Computed values

Task: estimate the r²SCAN+U result for Li4Cr3VO8 in P2/m, no. 10.
Answer: E_form -2.4 eV/atom